Computed values

With PBEsol, we obtain for the A step (close-packed, with a square microfacet) on the (111) surface of CoSi2 (fluorite structure, unreconstructed, terrace ending in a whole Si-Co-Si layer, one layer high, from the vicinal (112) surface with terraces 8.7 Å wide, second lowest-energy edge termination in PBEsol at midway chemical potentials, whose least coordinated atom is Si with 5 neighbours, stoichiometric) (remark: such dipoles came out smaller than the few measured ones) a step dipole moment per period (positive if it lowers the work function) of 0.222 D.
Calculations on the aqueous cleavage of the Ge-O bond of Ge(OH)3-OSiH3 (a cluster model of SiGe's oxide) by HF (3 further explicit waters, etchant at 1 mol/L, associative path) with ωB97M-V/SMD//B3LYP-D4 (remark: this method missed its lab check) yield an electronic energy of the product complex relative to the separated reactants of -38.6 kJ/mol.
With dielectric-dependent range-separated hybrid r2SCAN, we obtain for Al_ad on free-standing ML 2H-WS₂ a most stable charge with Fermi level in mid gap of 1 e, a highest stable charge of 1 e and a lowest stable charge of 0.00 e.
Calculations on the gas-phase dissociation Ru(chd) → Ru + chd (chd: 1,3-cyclohexadiene) with B2GP-PLYP-D3(BJ)//ωB97X-D3(BJ) (remark: not checked against measurements; an atom's spin-orbit lowering may be too small) yield a bond dissociation energy at 0 K of 2.62 eV.
Calculations on a Zn atom (neighbours O at 1.91, 1.99, 2.04 and 2.18 Å; H at 1.73 Å; nearest metal Zn at 2.84 Å; 1.73 Å from the defect) at interstitial H (charge 0; as H on metal; nearest metals Zn at 1.7 Å, Zn at 1.8 Å, Zn at 2.9 Å, Zn at 3.2 Å and Zn at 3.2 Å) in indium zinc oxide (amorphous, 1 In per 5 Zn) with LAK on r2SCAN geometries (remark: a learned potential made the glass; this form is never the stable one in HSE06) yield a net s spin on the atom (in its PAW sphere) of -0.006 electrons, a net p spin on the atom (in its PAW sphere) of -0.008 electrons and a net d spin on the atom (in its PAW sphere) of 0.079 electrons.
Calculations on self-diffusion in bulk Rh with r2SCAN+rVV10 (remark: the same calculation in r2SCAN missed its lab check) yield a formation energy of the Rh vacancy of 1.97 eV and a formation energy of the Rh self-interstitial of 6.83 eV.
Calculations on a Ga atom (bonded to 4 O; 3.67 Å from the defect) at an O vacancy (charge 0; the missing O was bonded to 1 In, 1 Ga and 1 Zn; nearest metals Zn at 1.7 Å, In at 1.8 Å, Ga at 2.4 Å, Zn at 2.9 Å and In at 3.2 Å) in amorphous oxide with a metal composition of In:Ga:Zn = 2:1:2 with LAK on r2SCAN geometries (remark: such values missed their lab check; a learned potential made the glass) yield a quadrupole coupling C_Q of ⁷¹Ga of 18.3 MHz.
Calculations on OH⁻-mediated Si–N bond scission in the SiCN model cluster Si(CH₂SiH₃)(OH)₂-NHSiH₃ in water (3 extra explicit H2O, [etchant] = 1 M, associative pathway) with r2SCAN-D4/SMD//B3LYP-D4 (remark: this method missed its lab check; the change with temperature is unreliable; ωB97M-V's Si-N barriers are far below those from measured etch rates) yield a log10 of the Eyring rate per bond in s⁻¹ (80 °C, 1 mol/L of etchant) of 2.6.
With ωB97M-V//ωB97X-D3(BJ), we obtain for the gas-phase dissociative ionization e⁻ + SnH3(iPr) → SnH2(iPr)⁺ + H + 2 e⁻ (remark: not checked against measurements) a thermochemical threshold energy at 0 K of 10.11 eV.
With LDA, we obtain for rock salt Zn0.67Mg0.33O with Be on 8.33% of the cation sites (stress-free, one quasi-random Zn28Mg16Be4O48 cell) (remark: not checked against measurements) a lattice constant a of 4.180 Å.
With BEEF-vdW on rescaled rev-vdW-DF2 geometries, we obtain for Si-terminated tetragonal MoSi₂(112) with one Mo atom 3.1 Å below the surface replaced by B (relaxed B position: off-site) (remark: the same calculation in rev-vdW-DF2 missed its lab check on pure metals; a host atom moved far off its site; metastable, as the impurity lies lower away from the site; reference state: metastable, as the impurity lies lower away from the site) a segregation energy (from the like site 5.0 Å deep, negative if this site is favored) of -1.47 eV.
With ωB97M-V//ωB97X-D3(BJ), we obtain for gaseous YCl3(NCMe) (name: (acetonitrile)trichloroyttrium) a Cl 3p share of the orbital emptied by vertical ionization of 100 % and a root-mean-square radius of the orbital emptied by vertical ionization of 2.6 Å.
Calculations on the gas-phase dissociative ionization e⁻ + PhSH → C6H5S (SMILES [S]c1ccccc1) + H⁺ + 2 e⁻ (parent molecule: benzenethiol) with CCSD(T)//ωB97X-D3(BJ) (remark: not checked against measurements) yield a thermochemical threshold energy at 0 K of 17.02 eV.
With PBEsol, we obtain for the band of the symmetric N-H stretch of weakly hydrogen-bonded NH2 bonded to Si (4 modes per cell) at the reacting site before the step N-MoF5* + NH3 → N-MoF4(NH2)* + HF (earlier: MoF6 binds at N-H and loses F as HF; one surface proton had also moved) on β-Si₃N₄(0001) functionalized with NH₂ at 6.0/nm² and NH at 6.0/nm² (1.5 nm² supercell) a mean length of the stretching bonds of 1.023 Å.
Calculations on the gas-phase dissociative electron attachment e⁻ + n-C4H10 → CH3CHCH2CH3 + H⁻ (parent molecule: butane) with B2GP-PLYP-D3(BJ)//ωB97X-D3(BJ) (remark: not checked against measurements) yield a thermochemical threshold energy at 0 K of 3.56 eV.
With ωB97X-D3(BJ), we obtain for gaseous Ag(MeCp) (name: (methylcyclopentadienyl)silver) a shortest Ag-C distance (center to ligand) of 2.166 Å and a longest Ag-C distance (center to ligand) of 3.342 Å.
Calculations on H at the Σ3 (112)[1-10] symmetric tilt grain boundary in bcc W (one solute atom per 0.74 nm²) with PBEsol (remark: only its sign in r2SCAN was checked against measurements) yield a Rice-Wang change in the work of separation per solute atom (negative if embrittling) (solute at its most stable site on either fracture surface) of -1.19 eV.
Calculations on a free-standing (1̄01) slab of monoclinic (P21/c) Hf₀.₅Zr₀.₅O₂ with 8 cation layers (Hf and Zr on alternating planes, each surface covered with 1 NH₃ per 35 Å² cell) with LDA on r2SCAN+rVV10 geometries (remark: not checked against measurements) yield a surface energy (mean of both faces, relative to the crystal and free NH3 at 0 K) of 1.0 J/m², an energy relative to the bulk monoclinic (P21/c) phase and free NH3 at 0 K of 276.8 meV per cation and an energy change from the bare film (per NH3 taken up, negative if favorable) of -1.237 eV.
Calculations on a near-interface O vacancy in interface model 2 of SiO₂ on Si(001) (0.3 Å into the amorphous SiO2 from interface 1, total charge 0, reaction: Si-Si + H2O → Si-OH + H-Si) with HSE06 (remark: one path at one site in one model; the bonds that change differ from those named; not checked against measurements) yield an energy of the initial state relative to the neutral site alone and H2O in the gas of -0.33 eV, an energy of the transition state relative to the neutral site alone and H2O in the gas of -0.11 eV and an energy of the final state relative to the neutral site alone and H2O in the gas of -1.99 eV.
With ωB97M-V//r2SCAN+rVV10, we obtain for Si₂H₆ adsorbed on Cl-terminated Ge(100)-(2×1) with one Cl per dimer atom (coverage 0.78 per nm², reacted: split into SiH3Cl (with Cl from the surface, unbound) and SiH3 (on Ge), 1 Si-Si bond opened) (remark: not checked against measurements; other products may be lower) a reactive adsorption energy from the gas (negative if exothermic) of -1.17 eV.
Calculations on Cr solute at the (101̄2)[12̄10] symmetrical tilt grain boundary in hcp Ru (Ru-site substitution, d = 3.4 Å from the GB plane, GB area per solute 0.69 nm²) with r²SCAN (remark: this method missed its lab check) yield a segregation energy from a substitutional site in bulk Ru (negative if bound) of -0.05 eV.
Calculations on a substrate-free film of 6 cation layers cut parallel to (101̄0) from a wurtzite-type AlN crystal (P63mc) (without adsorbed species) with r2SCAN+rVV10 (remark: the same calculation in HSE06 missed its lab check; the k-mesh can miss a band edge) yield an ionisation energy (from the bulk band edge, mean of both faces) of 6.25 eV.
Calculations on dysprosium-doped ZrO₂ in the polar Pca2_1 phase, Dy on 6.25% of cation sites with compensating V_O on 1.56% of O sites (zero stress, single Zr₃₀Dy₂O₆₃ SQS, homogeneous polarization switching via Pbcm, O ions crossing the cation planes) with r2SCAN+rVV10 (remark: not checked against measurements) yield a switching barrier of 131.4 meV per formula unit, an energy of the reversed state relative to the start, with the dopants left in place of 2.6 meV per formula unit and a spontaneous polarization (half the charge switched along c) of 66.5 μC/cm².
Calculations on the inversion boundary (IDB* model) with (101̄0) boundary plane in hexagonal beryllia (BeO) (#186) with HSE06 on r2SCAN geometries (remark: not checked against measurements) yield a fault energy of 196 mJ/m².
With PBEsol ΔSCF on r2SCAN+rVV10 geometries, we obtain for a C atom (bonded to H and 2 C, and to 3 Mo of the surface) of intact adsorbed Pt(MeCp)Me3 on adsorbate-free Mo(110) (at a coverage of 0.89/nm²) (remark: not checked against measurements; partly dissociated, with a bond stretched by over 18%) a core-level C 1s binding-energy shift (relative to C bonded to H, 2 C and Pt in gaseous Pt(MeCp)Me3, 1.41, 1.43 and 2.33 Å from its heavy neighbours, after adding the adsorbate-free surface's work function) of -1.05 eV.
With HSE06, we obtain for an In atom (bonded to 5 O at 2.14 to 2.22 Å; 0.6 Å into the amorphous Al2O3 from the interface) in a stack of amorphous Al2O3 on amorphous InGaZnO4 (remark: one small model of the interface) an intrinsic-atomic-orbital (IAO) charge of In (ground state) of 1.31 e.
With r2SCAN ΔSCF on r2SCAN+rVV10 geometries, we obtain for a surface Ir atom (bonded to 9 Ir, and to Cl of the adsorbate; level with the adsorbate-free surface's top heavy atom; one of 3 alike) beside adsorbed atomic Cl on adsorbate-free Ir(111) (at a coverage of 0.98/nm²) a core-level Ir 4f7/2 binding energy (from the Fermi level, calibrated to one measured line) of 60.45 eV, a core-level Ir 4f7/2 binding-energy shift (relative to the substrate's own line) of -0.36 eV, an initial-state part of the Ir 4f7/2 shift (relative to the substrate's own line) of -0.35 eV and a final-state (screening) part of the Ir 4f7/2 shift (relative to the substrate's own line) of -0.01 eV.
Calculations on the gas-phase ion-pair formation e⁻ + SiH2(NiPr2) → SiH2⁻ + NiPr2⁺ (rearranged) + e⁻ with CCSD(T)//ωB97X-D3(BJ) (remark: not checked against measurements) yield a thermochemical threshold energy at 0 K of 6.96 eV.
With transition-state theory with Eckart tunneling on ωB97M-V//ωB97X-D3(BJ), we obtain for the gas-phase abstraction Ru(cymene)(tmm) + OH → Ru(cyclo[C(CH(CH3)2)CHCHC(CH2)CHCH])(tmm) + H2O (cymene: p-cymene, tmm: trimethylenemethane) (remark: not checked against measurements; overstated, as the saddle lies below the reactants) a log10 of the reaction probability per collision (100 °C, high-pressure limit) of -0.3, a log10 of the reaction probability per collision (200 °C, high-pressure limit) of -1.1, a log10 of the reaction probability per collision (300 °C, high-pressure limit) of -1.7 and a log10 of the reaction probability per collision (400 °C, high-pressure limit) of -2.1.
Calculations on a Si atom (bonded to 4 O at 1.60 to 1.64 Å; 4.5 Å from the defect's centre; 1.8 Å into the amorphous SiO2 from the SiO2/HfO2 interface nearest the channel's upper face) at interstitial H (charge +1; 1.3 Å into the amorphous SiO2 from the Si/SiO2 interface at the channel's upper face) in a stack of HfO2/SiO2 on Si(001) with PBEsol ΔSCF on HSE06 geometries (remark: atoms' shifts narrowly missed their lab check; one small model of the interface; the frozen core made Si's shifts 12% too large in test molecules; includes this model's interface dipole) yield a core-level Si 2p binding-energy shift (relative to the mean line inside the Si without the defect) of 3.10 eV, an initial-state part of the Si 2p shift (relative to the mean line inside the Si without the defect) of 1.10 eV and a final-state (screening) part of the Si 2p shift (relative to the mean line inside the Si without the defect) of 2.00 eV.
With r²SCAN, we obtain for the 10 O atoms (those within 4 Å of the defect) at an O vacancy (charge 0; the missing O was bonded to 2 Ga and 1 Zn; nearest metals Zn at 1.4 Å, Ga at 1.7 Å, Ga at 2.8 Å, Ga at 3.6 Å and In at 3.7 Å) in low-density non-crystalline InGaZnO₄ (mass density 5.24 g/cm³) (remark: not checked against measurements; a learned potential made the glass) a mean initial-state O 1s binding-energy shift (relative to the same atoms without the defect) of 0.08 eV.
With scalar-relativistic r2SCAN, we obtain for an isolated neutral Na–Cl atom pair (Φ = V/V_C, with V_C the bare-nucleus Coulomb repulsion, lowest electronic state found) (remark: not checked against measurements) a screening function (0.125 Å apart) of 0.445, a screening function (0.15 Å apart) of 0.393, a screening function (0.2 Å apart) of 0.307, a screening function (0.25 Å apart) of 0.241, a screening function (0.3 Å apart) of 0.193 and a screening function (0.35 Å apart) of 0.159.